| Compound | Case | Method | Remark | Result |
|---|---|---|---|---|
| bare Mo(110) | W atom (in Cl3OW; bonded to O and 3 Cl, and to 2 Mo of the surface) of reacted WOCl4 (split into Cl3OW (on Mo) and Cl (on Mo)), coverage 0.89 per nm² | PBEsol ΔSCF on r2SCAN+rVV10 geometries | its lab check passed, but had no case like this; its calibration, in a metal, may not carry over; other products may be lower; less sure for a transition metal in a compound | W 4f7/2 core-level binding energy relative to E$_{F}$ (calibrated against one experimental peak) 31.98 eV |
| W(110) surface with a 1/2 ML (2×1) oxygen overlayer in threefold sites | surface W atom (bonded to O and 10 W, and to O and Mo of the adsorbate; 1.2 Å below the adsorbate-free surface's top heavy atom) beside reacted MoO2Cl2 (split into ClMoO2 (on W) and Cl (on W)), coverage 0.88 × 10¹⁴ cm⁻² | r2SCAN ΔSCF on r2SCAN+rVV10 geometries | its lab check passed, but had no case like this; other products may be lower | W 4f7/2 core-level binding energy relative to E$_{F}$ (calibrated against one experimental peak) 31.49 eV; W 4f7/2 CLS relative to the substrate component 0.10 eV; initial-state contribution to the W 4f7/2 core-level shift relative to the substrate peak 0.09 eV; final-state relaxation term in BE(W 4f7/2) − BE(substrate W 4f7/2) 0.01 eV |
| adsorbate-free Ta(110) | W atom (in C4O4W; bonded to 4 C, and to 2 Ta of the surface) of the adsorbed product of the step W(CO)5* → W(CO)4* + CO* (earlier: W(CO)6 dissociates at its bond to CO), coverage 0.81 × 10¹⁴ cm⁻² | r2SCAN ΔSCF on r2SCAN+rVV10 geometries | its lab check passed, but had no case like this; its calibration, in a metal, may not carry over; the product may have lower forms; less sure for a transition metal in a compound | W 4f7/2 core-level binding energy relative to E$_{F}$ (calibrated against one experimental peak) 31.25 eV |
| a-Al$_{2}$O$_{3}$ on a-InGa$_{3}$Zn$_{2}$O$_{8}$ | added W atom (bonded to 5 O at 1.75 to 1.96 Å; 2.2 Å into the amorphous InGa3Zn2O8 from the interface) at W on Ga's site with added H (charge +4; 2.5 Å into the amorphous InGa3Zn2O8 from the interface) in a stack | HSE06 ΔSCF | atoms' shifts narrowly missed their lab check; one small model of the interface; includes a wider rearrangement of the stack; an unsure alignment; a lower structure may be missing | W 4f7/2 core-electron binding energy (CEBE) relative to E$_{v}$ of amorphous InGa$_{3}$Zn$_{2}$O$_{8}$, after one-point calibration to experiment 33.94 eV |